{"formula": "MgFeAlO4(001) surface", "sg": "P4122", "case": "outermost layer a half-occupied layer of Mg, subsurface O, from the bulk band edges", "xc": "r²SCAN+U", "conduction band minimum below the vacuum level [eV]": 3.42}
{"formula": "MgSi2B12(101) surface", "sg": "Pnma", "case": "outermost layer B, subsurface SiB3, Mg, 2 B, 2 B, B, SiB3, Mg, 3 B, Si, B, 2 B, 2 B, 3 B and Si, from the bulk band edges", "xc": "HSE06", "conduction band minimum below the vacuum level [eV]": 2.69}